DFT results

Compound	Symmetry	Case	Method	Density of states within about 0.2 eV of the Fermi level [states/eV per atom]
IrPd3Zn4	P4/mmm, tetragonal	-	GGA-PBEsol	0.261
ordered Ta0.2Nb0.8N	Amm2, orthorhombic	-	AM05	0.111
Bi2Te3-type In2Te3	-	uniaxial strain ε = -1.2% along [0001]	r2SCAN-L	0.240
Al5N2As3	Imm2	-	MS2	0.044